With rev-vdW-DF2, we obtain for the reaction SiH4* → SiH3* + H* on Mo(110) precovered with 6.2 Br per nm² (1.12 nm² cell) (remark: this method missed its lab check on clean surfaces' barriers; an adsorbed state may be short-lived; it may split as it lands) an activation barrier from the adsorbed reactant of 0.07 eV.
With optB88-vdW//rev-vdW-DF2, we obtain for CCC(ads) → C2(ads) + C(ads) on Ru(10-15) (remark: the same calculation in rev-vdW-DF2 missed its lab check) an activation barrier from the adsorbed reactant of 1.04 eV.